MnBa2SbO6 (#166) / PBE+U / density: 6.03 g/cm³
Na8Li2O5 (R-3m) / DFT (r2SCAN) / density: 2.40 g/cm³ / energy above competing phases: 40 meV/atom / cohesive energy: 3.17 eV/atom
Nb4O9I2 (#44) / DFT (r2SCAN) / density: 4.93 g/cm³ / energy above competing phases: 20 meV/atom / cohesive energy: 6.09 eV/atom
FeWN2 (P63/mmc) / DFT (PBE) / density: 11.30 g/cm³ / energy above competing phases: 96 meV/atom / cohesive energy: 6.18 eV/atom / states at Fermi level: 0.50 per eV per atom
Cs2KTlF6 (Fm-3m) / DFT (r2SCAN) / density: 4.99 g/cm³ / energy above competing phases: -33 meV/atom / cohesive energy: 3.64 eV/atom
TiVO4 (Pnc2) / DFT (r2SCAN) / density: 4.54 g/cm³ / energy above competing phases: 35 meV/atom / cohesive energy: 6.39 eV/atom
CuMgSc (#189), spin-unpolarized / DFT (r2SCAN) / density: 3.95 g/cm³ / cohesive energy: 3.36 eV/atom / states at Fermi level: 0.835 per eV per atom
RaBaSiS4 (Pnma) / r²SCAN+rVV10 / density: 4.58 g/cm³ / energy above competing phases: 24 meV/atom / cohesive energy: 4.88 eV/atom
IrAlIn6SiO8 (#216) / DFT (PBE) / density: 6.86 g/cm³ / cohesive energy: 4.82 eV/atom
AuRb2F4 (#15) / DFT (r2SCAN) / density: 5.08 g/cm³ / energy above competing phases: 71 meV/atom / cohesive energy: 3.34 eV/atom
RbLi2YF6 (P21/m) / DFT (r2SCAN) / density: 4.04 g/cm³ / energy above competing phases: 52 meV/atom / cohesive energy: 4.94 eV/atom
LiAlTe2 (I-42d) / DFT-LDA / density: 4.23 g/cm³